Calculated properties

(112̄0) CaCuP surface in P6₃/mmc, No. 194, 4.0 Å thin film by DFT (PBEsol) -> nearest-neighbor distance averaged over all atoms 2.394 Å, z_max − z_min of the slab's atomic positions 1.871 Å, closest atom–atom distance 2.197 Å